Computed values

Formula  Symmetry  System  Method  Remark  Result
polar orthorhombic HfO$_{2}$  Pca2$_{1}$  La–Si defect pair (LaHf–SiHf), charge 0, spin 1/2, about C1 symmetry, nucleus: O with 1 O at 2.09 Å and 3 Hf at 2.14 to 2.23 Å, with the most spin  PBEsol on HSE06 geometries  a lower, rearranged state exists; the electron may be partly the host's own  isotropic ¹⁷O HFCC -47.7 MHz; anisotropic part b of the ¹⁷O hyperfine interaction (A∥ = a$_{iso}$ + 2b) -81.1 MHz; nuclear quadrupole coupling constant of ¹⁷O -7.89 MHz; ∫(ρ↑ − ρ↓) dV over the atom's Voronoi cell 0.519 electrons
alpha-Al2O3  R-3c  Re on Al's site, charge +2, spin 1, about C1 symmetry, nucleus: O with 1 Re at 1.88 Å and 3 Al at 1.89 to 2.12 Å, 1.88 Å from the atom with the most spin  DD-PBE0 on HSE06 geometries  -  isotropic ¹⁷O HFCC -0.92 MHz; anisotropic part b of the ¹⁷O hyperfine interaction (A∥ = a$_{iso}$ + 2b) -6.12 MHz; nuclear quadrupole coupling constant of ¹⁷O -2.42 MHz; ∫(ρ↑ − ρ↓) dV over the atom's Voronoi cell 0.077 electrons
m-ZrO$_{2}$  -  Ta substituting for Zr (TaZr), charge 0, spin 1/2, about C1 symmetry, nucleus: O with 1 Ta at 2.01 Å and 2 Zr at 2.10 to 2.16 Å, 2.01 Å from the atom with the most spin  DD-PBE0 on HSE06 geometries  -  isotropic ¹⁷O HFCC 4.27 MHz; anisotropic part b of the ¹⁷O hyperfine interaction (A∥ = a$_{iso}$ + 2b) -2.60 MHz; nuclear quadrupole coupling constant of ¹⁷O -1.48 MHz; ∫(ρ↑ − ρ↓) dV over the atom's Voronoi cell 0.026 electrons
ordered Hf$_{0.5}$Zr$_{0.5}$O$_{2}$  Pc  W–vacancy defect pair (WHf–VHf), polar orthorhombic phase, Hf and Zr in alternate (001) planes, charge -1, spin 1/2, about C1 symmetry, nucleus: O with 1 Hf at 2.12 Å, 1 Zr at 2.15 Å and 1 O at 2.23 Å, with the most spin  r2SCAN on HSE06 geometries  this charge is never the stable one; in a test radical the isotropic part was over 25% off the all-electron value  isotropic ¹⁷O HFCC -94.0 MHz; anisotropic part b of the ¹⁷O hyperfine interaction (A∥ = a$_{iso}$ + 2b) -121 MHz
beta-Ga$_{2}$O$_{3}$  -  Hg substituting for Ga (HgGa), charge +1, spin 1, on the Ga site with 6 O at a mean 2.00 Å, about Cs symmetry, nucleus: O with 3 Ga at 1.89 to 2.08 Å and 1 Hg at 2.20 Å, 2.2 Å from the atom with the most spin, mean of 2 alike  DFT-HSE06  -  isotropic ¹⁷O HFCC -21.6 MHz; anisotropic part b of the ¹⁷O hyperfine interaction (A∥ = a$_{iso}$ + 2b) -16.8 MHz; nuclear quadrupole coupling constant of ¹⁷O -3.11 MHz; η$_{EFG}$ 0.71; ∫(ρ↑ − ρ↓) dV over the atom's Voronoi cell 0.192 electrons; net s-electron spin within the atom's projector augmented-wave sphere 0.007 electrons